{"formula": "rutile stannic oxide", "case": "F at the O position", "xc": "r2SCAN with HSE06 band edges", "(+/0) donor level below the conduction band [eV]": 0.02}
{"formula": "monoclinic Ge1 Te4 Y4", "sg": "C2/m", "case": "Mn at the Y position, site 4i at 0.41 0 0.09", "xc": "r2SCAN+rVV10 with HSE06 band edges", "number of unpaired electrons (q = 0)": 4, "number of unpaired electrons (q = -1)": 5}
{"formula": "H-lanthanum orthoborate(10-1)", "sg": "P21/m", "case": "terminated by 2 O, with B beneath, from the bulk band edges", "xc": "r²SCAN", "ionization potential (IP) [eV]": 6.15}
{"formula": "La2MnIr3", "sg": "R-3m", "case": "(10-11) surface, ending in half a plane of Ir over La", "xc": "r²SCAN", "work function φ [eV]": 2.89}
{"formula": "tetragonal ZnBr2 (zinc dibromide)", "sg": "I41/acd", "case": "F at the Br position, site 16d at 0 0.25 0.0, in the growth that favours it most", "xc": "r2SCAN+rVV10 with HSE06 band edges", "formation energy in the 0 charge state with the Fermi level at the valence band maximum [eV]": 0.44, "formation energy in the -1 charge state with the Fermi level at the valence band maximum [eV]": 5.50, "formation energy in the -2 charge state with the Fermi level at the valence band maximum [eV]": 8.99}
{"formula": "orthorhombic Al2 Ca5 Sb6", "sg": "Pbam", "case": "Se at the Sb position, site 4h at 0.16 0.09 0.5", "xc": "HSE06", "remark": "further charges may be stable", "(+/0) donor level above the valence band [eV]": 0.56, "(+/0) donor level below the conduction band [eV]": 0.07}
{"formula": "orthorhombic Cu2 Y1", "sg": "Imma", "case": "neutral vacancy on the Y sublattice, Y-rich", "xc": "r²SCAN", "formation energy of the unrelaxed defect [eV]": 3.17, "Δμ_tot [μ_B]": 0.0}
{"formula": "akimotoite (magnesium metasilicate)", "sg": "R-3", "case": "(0001) surface, Mg-terminated, with 3 O beneath", "xc": "r²SCAN", "mean in-plane tensile surface stress [N/m]": -2.0}